When TaWMoRu (F-43m) is calculated with AM05, the N(E) within ~0.2 eV of EF is 0.756 states/eV per atom and the ⟨vF⟩ is 4.019 10⁵ m/s.
We ran GGA-PBEsol on CNRuTa (P3m1, No. 156) and found that its N(E) within ~0.2 eV of EF is 0.350 states/eV per atom, its ⟨vF⟩ is 5.817 10⁵ m/s, its unscreened plasma energy averaged over polarisation directions is 5.521 eV, its Drude plasma frequency for light polarized in the basal plane is 4.544 eV, its ħω_p,c is 7.082 eV and its ρ0λ averaged over transport directions is 11.47 10⁻¹⁶ Ω m².